Simulation summary

PBEsol predicts that carbon incorporated on the oxygen sublattice (CO) in cubic CeO2 (C doping level: 6.25%) has a net spin moment of the cell of 2 μB.

rev-vdW-DF2 predicts that Ge substituting for Ga (next to 1 In and 3 Se) in In4Ga2TeSe5 in P3m1 (1 in 6) (remark: doubtful) has a net spin moment of the cell of 0.117 μB and a largest spin moment on one atom of 0.018 μB.

PBEsol+SOC predicts that Br substituting for S in UOS in P4/nmm (1 in 8) has a net spin moment of the cell of 13.12 μB, a largest spin moment on one atom of 1.628 μB and a largest orbital moment on one atom, in size of 2.126 μB.

r²SCAN+D3(BJ)-ATM predicts that a neutral yttrium monovacancy (VY) in YCd2SbO6 in R3 (supercell size: 40 atoms) has a net spin moment of the cell of 3 μB and a largest spin moment on one atom of 0.291 μB.

mBEEF gives vanadium incorporated on the selenium sublattice in Li4SeO5 in C2/c (sublattice concentration 1/4) a net spin moment of the cell of 0.999 μB and a largest spin moment on one atom of 0.521 μB.

r2SCAN gives tantalum incorporated on the indium sublattice (TaIn) in zinc-blende InP in F-43m (sublattice concentration 1/16) a net spin moment of the cell of 2 μB and a largest spin moment on one atom of 1.065 μB.

HSE06 predicts that a neutral Al-on-Ni antisite in Ni3Al in P63/mmc (24-atom cell) (remark: doubtful) has a net spin moment of the cell of 6.867 μB.

r2SCAN gives Pt substituting for Ta in Ca2Ta2O7 in Fd-3m (1 in 8) a net spin moment of the cell of 1 μB and a largest spin moment on one atom of 0.184 μB.

PBEsol gives aluminum incorporated on the tin sublattice (AlSn) (site 1 of 2) in NaLiSn2Br6 in R3 (sublattice concentration 1/6) (remark: doubtful: the moment doesn't fit the electron count, so bands are partly filled on this k-mesh) a net spin moment of the cell of 0.556 μB and a largest spin moment on one atom of 0.181 μB.

r2SCAN gives gold incorporated on the germanium sublattice (AuGe) in a sheet of GeGaSbSe (sublattice concentration 1/9) (remark: doubtful) a net spin moment of the cell of 0.500 μB and a largest spin moment on one atom of 0.057 μB.

r2SCAN predicts that a substitutional manganese impurity at the yttrium site in Y2C3N6 in C2/m (25% Mn substitution) has a net spin moment of the cell of 4 μB and a largest spin moment on one atom of 3.737 μB.

PBEsol gives nickel incorporated on the iron sublattice (NiFe) (site 1 of 3) in W2Fe3Al2 in R3m (sublattice concentration 1/12) (remark: doubtful) a net spin moment of the cell of 0.458 μB and a largest spin moment on one atom of 0.078 μB.

r²SCAN+D4 gives a neutral native phosphorus interstitial (P_i) in In4Ga3P2As5 in R3m (supercell size: 42 atoms) a net spin moment of the cell of 0.983 μB and a largest spin moment on one atom of 0.179 μB.

WC gives cadmium incorporated on the silver sublattice (CdAg) in AgNCO in R-3 (Cd doping level: 8.33%) a net spin moment of the cell of 0.999 μB and a largest spin moment on one atom of 0.183 μB.

rVV10 predicts that a neutral indium monovacancy (VIn) (next to 1 In and 3 Se) in InGaSe2 in P-6m2 (supercell size: 48 atoms) (remark: doubtful) has a net spin moment of the cell of 0.333 μB and a largest spin moment on one atom of 0.023 μB.

PBEsol gives a neutral titanium-on-vanadium antisite (Ti_V) in TiVO3 in R32 (supercell size: 40 atoms) a net spin moment of the cell of 1 μB and a largest spin moment on one atom of 1.413 μB.

r²SCAN+D4 predicts that a neutral sulfur monovacancy (VS) (site 1 of 2) in HgZn4S2Te3 in R3m (supercell size: 40 atoms) has a net spin moment of the cell of 0.000 μB and a largest spin moment on one atom of 0.000 μB.

LDA gives indium incorporated on the manganese sublattice (InMn) in Sr2MnS2F2 in P-4m2 (sublattice concentration 1/4) (remark: doubtful: the moment doesn't fit the electron count, so bands are partly filled on this k-mesh) a net spin moment of the cell of 4.74 μB and a largest spin moment on one atom of 3.893 μB.

PBEsol predicts that tin incorporated on the antimony sublattice (SnSb) in double perovskite Ba2ScSbO6 (sublattice concentration 1/4) (remark: doubtful) has a net spin moment of the cell of 0.289 μB and a largest spin moment on one atom of 0.025 μB.

r2SCAN gives Ag substituting for Zn (6-fold site) in Zn2TiO4 in P4322 (1 in 8) a net spin moment of the cell of 1 μB and a largest spin moment on one atom of 0.454 μB.

rVV10 predicts that vanadium incorporated on the hafnium sublattice in HfZr2S4Se2 in P3m1 (sublattice concentration 1/4) has a net spin moment of the cell of 1 μB and a largest spin moment on one atom of 1.166 μB.

WC predicts that a neutral selenium monovacancy (VSe) (site 3 of 3) in Pb8S5Se3 in Pm (supercell size: 32 atoms) has a net spin moment of the cell of 0.000 μB and a largest spin moment on one atom of 0.000 μB.

r2SCAN predicts that cerium incorporated on the calcium sublattice (CeCa) in cubic CaSiO3 perovskite in Pm-3m (sublattice concentration 1/8) (remark: doubtful) has a net spin moment of the cell of 1.447 μB and a largest spin moment on one atom of 1.250 μB.

LDA predicts that sulfur incorporated on the nitrogen sublattice (SN) (site 2 of 3) in SrZnC2N4 in P2_1/m (sublattice concentration 1/16) has a net spin moment of the cell of 0.999 μB and a largest spin moment on one atom of 0.232 μB.

HSE06 gives nitrogen incorporated on the oxygen sublattice (NO) in fluorite-type AmO2 (sublattice concentration 1/16) a net spin moment of the cell of 39 μB and a largest spin moment on one atom of 4.820 μB.

HISS predicts that a neutral sulfur monovacancy (VS) (next to 3 Cr and 1 Cu) in CuZnCr4S8 in I-4m2 (supercell size: 28 atoms) has a net spin moment of the cell of 24 μB and a largest spin moment on one atom of 3.000 μB.

PBEsol predicts that copper incorporated on the cadmium sublattice (CuCd) (site 1 of 2) in MgCd2Zn3O6 in Pm (sublattice concentration 1/4) has a net spin moment of the cell of 1.031 μB and a largest spin moment on one atom of 0.570 μB.

SCAN predicts that bromine incorporated on the selenium sublattice (BrSe) (site 3 of 8) in Hf2ZrSnSe8 in P3m1 (sublattice concentration 1/24) (remark: doubtful) has a net spin moment of the cell of 0.489 μB and a largest spin moment on one atom of 0.098 μB.

DSH predicts that a neutral cadmium monovacancy (VCd) (next to 2 S, 1 Se and 1 Te) in Cd6S2Se3Te in P31m (supercell size: 36 atoms) (remark: doubtful) has a net spin moment of the cell of 2 μB.

PBEsol gives ruthenium incorporated on the indium sublattice (RuIn) in fluorite-type AuIn2 (Ru doping level: 12.5%) (remark: doubtful) a net spin moment of the cell of 1.455 μB.

r2SCAN gives carbon incorporated on the nitrogen sublattice (CN) in BZrN2Cl in I-4m2 (sublattice concentration 1/10) a net spin moment of the cell of 0.999 μB and a largest spin moment on one atom of 0.344 μB.

PBEsol gives bromine incorporated on the oxygen sublattice (BrO) (next to 1 Ge and 2 Si) in GeSiO4 in Cmmm (sublattice concentration 1/16) (remark: doubtful: the moment doesn't fit the electron count, so bands are partly filled on this k-mesh) a net spin moment of the cell of 0.569 μB and a largest spin moment on one atom of 0.151 μB.